Calculated properties

EuGe2-type calcium disilicide(112̄0) slab [P3̄m1, #164], 15.5 Å film | DFT (PBEsol) | avg. NN distance r_NN 2.592 Å | geometric slab thickness excluding atomic radii 13.96 Å | shortest nearest-neighbor distance 2.354 Å
Mg2ZrO4 [I-42d], N substituting for O, 12.5% N | DFT-LDA | total magnetization of the cell 1 Bohr magnetons | highest spin magnetic moment among all atomic sites 0.510 Bohr magnetons